PET-MAD-S 1.6 (machine-learned potential) gives the (111) surface of V (Fd-3m, cubic) (9.9 Å thin film) a specific surface energy of 3.22 J/m². Measurements on V (bcc, Im-3m) find a mean surface energy of 2.5 J/m².
LDA gives substitutional phosphorus on the sulfur site (site 3 of 5) in Zr2Sn3S5Se5 (P3m1, trigonal) (1/15 substitution) (remark: doubtful: it includes the strain energy of another functional's geometry) a substitution energy E_sub of 2.52 eV.
HISS predicts that the (001) surface of LiScSi2O6 (C2/c) (7.5 Å film) (remark: doubtful: it includes the strain energy of another functional's geometry) has a specific surface energy of 1.56 J/m².
PBEsol predicts that the (10-10) surface of Y6MnAs2 (P-62m, hexagonal) (6.7 Å thin film) has a near-Fermi-level density of states (DOS, window half-width ≈ 0.2 eV) of 0.985 states/eV per atom and a highest spin moment of any atom of 2.130 μ_B.